Computed values

DFT-r2SCAN predicts that an In atom (bonded to 6 O; 3.70 Å from the defect) at an O vacancy holding one H (charge -1; as H on metal; the missing O was bonded to 2 In and 2 Zn; nearest metals Zn at 1.8 Å, Zn at 2.0 Å, In at 2.1 Å, In at 2.6 Å and Zn at 3.8 Å) in InGaZnO4 (amorphous) (remark: not checked against measurements; a learned potential made the glass; it may ionize in a larger cell; metals trap two of the electrons, and in HSE06 such forms are almost never as stable as charge +1; without the cell's charged background, about 0.2 eV higher per unit of positive charge; with the core hole its sign may differ) has an In 1s binding energy shift in the initial-state approximation, relative to the In mean in the pristine film of 0.02 eV and an initial-state In 1s core-level binding energy shift relative to the same atom in the defect-free structure of -0.13 eV. DFT-r2SCAN gives an In atom (bonded to 5 O; to 6 O without the defect; 3.63 Å from the defect) at interstitial H (charge -1; as H on metal; nearest metals In at 1.8 Å, In at 2.0 Å, In at 3.0 Å, In at 3.4 Å and Ga at 3.5 Å) in amorphous InGaO_x (In/Ga = 2/1) (remark: not checked against measurements; a learned potential made the glass; usually not the lowest form at this charge; includes a lasting rearrangement of the glass; without the cell's charged background, about 0.2 eV higher per unit of positive charge; with the core hole its sign may differ) an In 1s binding energy shift in the initial-state approximation, relative to the In mean in the pristine film of -0.07 eV and an initial-state In 1s core-level binding energy shift relative to the same atom in the defect-free structure of -0.13 eV. DFT-r2SCAN predicts that an In atom (bonded to 6 O; 3.23 Å from the defect) at an O vacancy holding one H (charge -1; as H on metal; the missing O was bonded to 2 Ga; nearest metals Ga at 1.4 Å, Ga at 1.7 Å, Ga at 2.6 Å, In at 2.9 Å and In at 3.5 Å) in amorphous In-Ga oxide (In:Ga = 1:2) (remark: not checked against measurements; a learned potential made the glass; metals trap two of the electrons, and in HSE06 such forms are almost never as stable as charge +1; without the cell's charged background, about 0.2 eV higher per unit of positive charge; with the core hole its sign may differ) has an In 1s binding energy shift in the initial-state approximation, relative to the In mean in the pristine film of -0.17 eV and an initial-state In 1s core-level binding energy shift relative to the same atom in the defect-free structure of 0.06 eV. DFT-r2SCAN predicts that an In atom (bonded to 6 O; to 5 O without the defect; 2.88 Å from the defect) at interstitial H (charge +1; as a hydroxyl; nearest metals In at 2.5 Å, In at 2.7 Å, In at 2.9 Å, In at 3.2 Å and In at 3.3 Å) in amorphous InGaO_x (In/Ga = 3/1) (remark: not checked against measurements; a learned potential made the glass; without the cell's charged background, about 0.2 eV higher per unit of positive charge; with the core hole its sign may differ) has an In 1s binding energy shift in the initial-state approximation, relative to the In mean in the pristine film of -0.13 eV and an initial-state In 1s core-level binding energy shift relative to the same atom in the defect-free structure of -0.06 eV.